Computed values

PBEsol on rescaled r2SCAN geometries gives cleavage fracture along a (111) sheet of H_i defects in Cu (copper) (Fm-3m) (6.03 H atoms/nm² (1 per 3 primitive surface cells), charge-neutral supercell, cleaved between atomic layers 2.06 Å apart) a segregation energy per H atom from the bulk to the relaxed fracture surface (negative for an embrittler) of -0.66 eV and a relative change in relaxed work of separation with respect to the pure crystal of -19.6 %. r2SCAN predicts that cleavage fracture along a (111) sheet of H_i defects in Ge (germanium) (Fd-3m) (2 H per primitive in-plane unit cell (planar density 14.31 × 10¹⁴ cm⁻²), electrically neutral cell, fracture plane between layers originally 2.46 Å apart) (remark: not checked against measurements; the guests by themselves already part the crystal) has a segregation energy per H atom from the bulk to the relaxed fracture surface (negative for an embrittler) of -1.06 eV, a relative change in relaxed work of separation with respect to the pure crystal of -99.9 % and a relaxed work of separation W_sep (both surfaces combined) of 0.002 J m⁻². r2SCAN predicts that cleavage fracture along a (111) sheet of H_i defects in Si (silicon) (Fd-3m) (2 H per primitive in-plane unit cell (planar density 15.61 × 10¹⁴ cm⁻²), electrically neutral cell, fracture plane between layers originally 2.36 Å apart) (remark: not checked against measurements; the guests by themselves already part the crystal) has a segregation energy per H atom from the bulk to the relaxed fracture surface (negative for an embrittler) of -1.25 eV, a relative change in relaxed work of separation with respect to the pure crystal of -99.9 % and a relaxed work of separation W_sep (both surfaces combined) of 0.004 J m⁻².